Calculated properties

At the r²SCAN level, tetragonal MnPt3 [#139] shows a theoretical band gap of 0.00 eV.